DFT results

Within r2SCAN meta-GGA, α-Zr2O(PO4)2 (C2/m, #12) (at T = 300 K) is found to have a third-order force as a percentage of the second-order force for classical thermal displacements of 13, a percent 4-phonon contribution to τ⁻¹ of heat-carrying phonons of 20 and a percentage of lattice thermal conductivity from wave-like tunnelling of 9.